compound  functional  shortest interfacial contact distance [angstrom]  dipole-induced potential shift at the interface [eV]
hexagonal NbN (10-10) on a FeSe2 (101) substrate  r2SCAN+rVV10  2.86  0.573
ScRh3 (111) on an AgCoO2 (0001) substrate  r2SCAN+rVV10  2.68  0.311
Al (111) on a Mg2Ge (110) substrate, coincidence cell 4  r2SCAN+rVV10  2.57  0.528
TmAu (111) on a RuSe2 (100) substrate  r2SCAN+rVV10  2.56  -2.08
PdSe (001) on a Si (100) substrate, coincidence cell 2  r2SCAN+rVV10  2.29  0.597
HfN (100) on a CdTe (110) substrate  r2SCAN+rVV10  2.89  -2.68
P63/mcm Zr5Al3C(10-10) on Pm-3m SrTiO3(100)  r2SCAN+rVV10  1.88  0.642
Pt (111) on a rhombohedral Ga2O3 (0001) substrate  r2SCAN+rVV10  2.48  0.557